Calculated properties

CHCHCHCHCCH₂C* dissociation to CHCCHCHCCH₂C* + H* at the (100) surface of iridium; r2SCAN+rVV10//rev-vdW-DF2 (remark: the same calculation in rev-vdW-DF2 missed its lab check); forward activation barrier from the adsorbed reactant 0.17 eV
Mo(CH₂CHCH₂)₄ + N₂H₄ → Mo(CH₂CHCH₂)₃(NH₂NH) + CH₃CHCH₂ TS (protolysis, gas phase), singlet reaction channel; ωB97X-D3(BJ); breaking Mo–C bond length 2.71 Å; Mo–C Mayer BO (bond being broken) 0.61; breaking H–N bond length 1.37 Å; H–N Mayer BO (bond being broken) 0.33; d(Mo–N) of the forming bond 2.18 Å; forming-bond Mo-N Mayer BO 0.67
amorphous indium-gallium oxide (2:1 In:Ga), O atom (bonded to 2 In and 1 Ga; 3.39 Å from the defect) at interstitial H (charge -1; as a hydroxyl; nearest metals Ga at 2.4 Å, In at 2.6 Å, Ga at 2.8 Å, In at 3.0 Å and In at 3.1 Å); r2SCAN (remark: not checked against measurements; a learned potential made the glass; metals trap two of the electrons, and in HSE06 such forms are almost never as stable as charge +1; without the cell's charged background, about 0.2 eV higher per unit of positive charge; with the core hole its sign may differ); O 1s BE shift (initial state only) vs. mean O BE of the defect-free film -0.39 eV; initial-state oxygen 1s core-electron binding energy minus that of the same atom without the defect -0.24 eV
Co (space group P6₃/mmc, no. 194), [-12-10]-oriented step edge, as found on vicinal surfaces inclined toward (0001), on the (10-11) face, vicinal surface: (20-23), unreconstructed, step height: one layer, terrace width: 10.0 Å, terrace termination: short d12, edge termination: lowest PBEsol energy, min. CN: 7 (Co), reported site: Co with CN 7, r_cut = 2.92 Å; PBEsol; outward displacement from the bulk position normal to the vicinal surface -0.10 Å; average relative bond-length change Δd/d_bulk -1.9 %; occupied d-band center relative to the Fermi level -2.03 eV; atomic magnetic moment 1.83 Bohr magnetons
Si(100)-(2×1) with the dangling bond of each dimer atom saturated by H, band of the C-C stretch of CH bonded to two C and Ru (mixed with the bend of CH bonded to two C and Ru; the 3rd highest in wavenumber of 3 such; 2 modes per cell) at the reacting site after the step Si-H* + Ru(EtCp)(dmpd) → Si-Ru(EtCp)* + Hdmpd (dmpd = 2,4-dimethylpentadienyl), 1.2 nm² surface cell; rev-vdW-DF2 (remark: the product may have lower forms); harmonic band position averaged over modes with intensities as weights 1342 cm⁻¹
atomic H on CH₃-precovered (8.6 nm⁻²) Al/Sc-terminated Al₃Sc(111), supercell area of 1.16 nm²; r2SCAN+rVV10//rev-vdW-DF2 (remark: the same calculation in rev-vdW-DF2 missed its lab check on clean surfaces); formation energy w.r.t. H₂ gas -0.30 eV; shift in adsorption energy vs. the clean surface (positive if weaker) 0.20 eV
reaction Ru(Me-amd)2(CO)2* → Ru(Me-amd)2(CO)* + CO* on Al/Ru-terminated RuAl(110), Me-amd: N,N'-dimethylacetamidinate; harmonic transition-state theory on rev-vdW-DF2 (remark: this method missed its lab check on barriers; the barrier may be too low, as DFT didn't follow the whole path); decadic logarithm of the forward rate coefficient in s⁻¹ at 200 °C 11.6; decadic logarithm of the forward rate coefficient in s⁻¹ at 300 °C 11.9; decadic logarithm of the forward rate coefficient in s⁻¹ at 400 °C 12.1; base-10 logarithm of the per-site reverse rate constant in s⁻¹ at 300 °C and unit coverages 5.5; log10 of the reaction probability per gas-surface collision at 300 °C 0.0
clean (111) surface of palladium, O atom (in CO; bonded to C) of reacted Mo(CO)6 (split into C5MoO5 (on Pd) and CO (on Pd)), coverage = 0.95/nm2; RPBE ΔSCF on r2SCAN+rVV10 geometries (remark: not checked against measurements; other products may be lower); O 1s XPS chemical shift (work function of the adsorbate-free surface added) from O bound to C in gas-phase molybdenum hexacarbonyl -3.73 eV
C₂H₅ adsorbed on the Ru(0001) surface with 1.9 preadsorbed Cp ligands per nm², supercell area of 1.59 nm²; r2SCAN+rVV10//rev-vdW-DF2 (remark: the same calculation in rev-vdW-DF2 missed its lab check on clean surfaces); formation energy relative to CH₄(g) and H₂(g) 0.97 eV
Si₂N₂O (space group Cmc2₁, no. 36), Co at the Si position (Co(Si)), charge -1, spin 2, about C1 symmetry, nucleus: Si with 1 O at 1.63 Å and 3 N at 1.68 to 1.74 Å, 2.96 Å from the atom with the most spin; DD-PBE0 on HSE06 geometries (remark: the isotropic part lacks core polarization); isotropic hyperfine interaction with the ²⁹Si nucleus -0.98 MHz; anisotropic HF interaction constant b for ²⁹Si (defined by A∥ = a + 2b) -0.44 MHz
the first transition state in the aqueous cleavage of the Si-O bond of Si(OH)F2-OSi(OH)3 (a cluster model of SiO2) by water (helped by NH3), 3 further explicit waters, etchant at 1 mol/L, associative path; at this point: Si-O forms and H transfer; ωB97M-V/SMD//B3LYP-D4; Wiberg bond index (WBI) for the Si-O bond to the departing group 0.68; partial charge on the central Si from IAO population analysis 1.97 e; IAO charge on the leaving O -1.03 e; Wiberg bond index (WBI) for the incipient Si–O bond 0.43
aqueous-phase oxidation of the Ge-Ge bond of Ge(OH)₃-GeH₃ (Ge cluster model) by H₂O₂ + F⁻, multi-step oxidation pathway, 3 extra explicit waters, 1 mol L⁻¹ pre-associated etchant; ωB97M-V/SMD//B3LYP-D4 (remark: this method missed its lab check); ΔGRC relative to isolated reactants (T = 25 °C) 11.4 kJ mol⁻¹; first transition-state free energy with respect to infinitely separated reactants (germanium–oxygen bond formation and hydrogen transfer, 25 °C) 50.3 kJ mol⁻¹; free energy ΔG of the reaction intermediate referenced to infinitely separated reactants (adduct, 25 °C) 49.4 kJ mol⁻¹; Gibbs free energy of the product complex relative to the separated reactants at 25 °C -353.2 kJ mol⁻¹
gaseous SiMe3(Me-amd), name: (N,N'-dimethylacetamidinato)trimethylsilane; G0W0@ωB97X-D3(BJ)//ωB97X-D3(BJ); vertical ionization energy from occupied level 13 (counted from the HOMO, degenerate levels as one) 16.1 eV; vertical ionization energy from occupied level 14 (counted from the HOMO, degenerate levels as one) 16.4 eV; vertical ionization energy from occupied level 15 (counted from the HOMO, degenerate levels as one) 18.0 eV
aniline adsorbed on GaAs(110), with one OH on each top Ga and one H on each top As, adsorbed without dissociation, 0.74/nm²; r2SCAN+rVV10 (remark: not checked against measurements; the clean slab may have lower forms; a bond of the surface opens); E_ads (negative for stable adsorption) -0.80 eV
ZrN (space group Fm-3m), in shear on (111) along [1-10], other stresses relaxed; r2SCAN; strain normal to the shear plane at 1.4% shear strain 0.0 %; strain normal to the shear plane at 3.5% shear strain 0.1 %; strain normal to the shear plane at 7% shear strain 0.4 %; strain normal to the shear plane at 10.5% shear strain 1.1 %; strain normal to the shear plane at 14% shear strain 2.0 %; strain normal to the shear plane at 17.5% shear strain 3.0 %
hafnium at the coincidence-lattice interface of molybdenum (110) with the tantalum-terminated (0001) face of WC-type TaN, 1 solute per 1.05 nm², 15:14 surface unit cell match, twist angle 0.4°, TaN strain 1.4% and -0.7%; RPBE (remark: not checked against measurements; an idealized interface, with no sites tried inside the TaN); E_seg at the most favorable segregation site, relative to a substitutional site in bulk Mo (negative if bound) 0.10 eV
beta-Ga₂O₃, F-Zn pair (F(O)–Zn(Ga)), most stable geometry for each charge state; HSE06 (remark: the supercell may bias an open shell's anisotropy; not checked against measurements); lowest eigenvalue of the elastic dipole tensor in charge state +1, with the Fermi level at the VBM (positive for lattice expansion) 1.9 eV; middle eigenvalue of the elastic dipole tensor, charge state +1, EF at the valence band maximum (positive for lattice expansion) 6.7 eV; maximum eigenvalue of the elastic dipole tensor Pij for q = +1 and EF = E_VBM (positive = expansive) 7.2 eV
WC (space group P-6m2), WC-type structure, in biaxial tension in (0001), equal strains in the plane, free along its normal; RPBE (remark: not checked against measurements; in r2SCAN an instability sets in before the peak); biaxial σ_ideal (true stress, first peak) 65.7 GPa; in-plane equibiaxial strain ΔL/L0 at the stress peak 18 %
β-Si3N4(0001) with 6.0 NH2 and 6.0 NH per nm², reaction N-H* + Si3H8 → N-SiH2(SiH3)* + SiH4 (first ligand exchange), 1.50 nm² cell; r2SCAN+rVV10; energy of the slab's highest occupied state with respect to vacuum prior to reaction -4.24 eV; slab LUMO energy relative to vacuum before the reaction step -0.54 eV; post-reaction HOMO level of the slab relative to E_vac (any gaseous by-product removed) -4.64 eV; slab LUMO energy relative to vacuum after the reaction step (any gaseous product removed) -0.73 eV
amorphous In-Ga oxide (In:Ga = 1:5), O atom (bonded to 1 In and 3 Ga; 3.84 Å from the defect) at an O vacancy (charge +2; the missing O was bonded to 3 Ga; nearest metals Ga at 2.1 Å, Ga at 2.5 Å, Ga at 2.8 Å, Ga at 3.1 Å and Ga at 3.2 Å); LAK on r2SCAN geometries (remark: such values missed their lab check; a learned potential made the glass); nuclear quadrupole coupling constant C_Q of ¹⁷O 1.54 MHz
gaseous AuBr3, name: gold tribromide; binary-encounter-Bethe (BEB) theory on G0W0 levels//ωB97X-D3(BJ) (remark: not checked against measurements); total electron-impact ionization cross section at 100 eV 17.5 Å²; total electron-impact ionization cross section at 200 eV 13.5 Å²; total electron-impact ionization cross section at 500 eV 7.78 Å²; total electron-impact ionization cross section at 1000 eV 4.68 Å²
atomically adsorbed hydrogen on Ta-covered Al₃Ta(110) (Al-terminated, initial Ta coverage 15.8 per nm²), supercell area of 1.4 nm²; optB88-vdW//rev-vdW-DF2 (remark: the same calculation in rev-vdW-DF2 missed its lab check on clean surfaces); formation energy w.r.t. H₂ gas -1.10 eV; shift in adsorption energy vs. the clean surface (positive if weaker) -1.15 eV
zircon-type ZrSiO₄, Al-N pair (Al(Si)–N(O)), charge +3, spin 1/2, about C1 symmetry, nucleus: N with 1 O at 1.16 Å, part of the defect and with the most spin; DD-PBE0 on HSE06 geometries; isotropic ¹⁴N hfcc 20.4 MHz; dipolar hyperfine coupling T of ¹⁴N (A∥ = A_iso + 2T) 42.2 MHz; e²Qq/h (¹⁴N) 7.44 MHz; spin density integrated over the atom's Voronoi cell 0.707 electrons
reaction H₂* + Cl* → HCl* + H* on Al/Rh-terminated RhAl(110) precovered with 6.9 Cl per nm², supercell area of 1.01 nm²; harmonic transition-state theory on r2SCAN+rVV10//rev-vdW-DF2 (remark: the same calculation in rev-vdW-DF2 missed its lab check on clean surfaces' barriers); log10 of the forward rate coefficient in s⁻¹ per surface site at 200 °C, for unit coverages of the reactants 3.0; log10 of the forward rate coefficient in s⁻¹ per surface site at 300 °C, for unit coverages of the reactants 4.7; log10 of the forward rate coefficient in s⁻¹ per surface site at 400 °C, for unit coverages of the reactants 5.9